DFT results

With EAM (force field), we obtain for Fe9PtPd2 (No. 164) a frequency of the lowest Γ-point optical mode (negative values denote imaginary frequencies) of 74.08 cm⁻¹.
With EAM (force field), we obtain for Ti2Co2Al (No. 127) (remark: doubtful: it relaxed to a cell whose proportions differ from the given one's by over 8%) a frequency of the lowest Γ-point optical mode (negative values denote imaginary frequencies) of -50.39 cm⁻¹.
Calculations on Y3Sc2AlN6 (No. 12) with PBEsol yield a frequency of the lowest Γ-point optical mode (negative values denote imaginary frequencies) of 121.1 cm⁻¹.
Calculations on BaGa2Ge2 (I4/mmm) with PBEsol yield a frequency of the lowest Γ-point optical mode (negative values denote imaginary frequencies) of 73.24 cm⁻¹.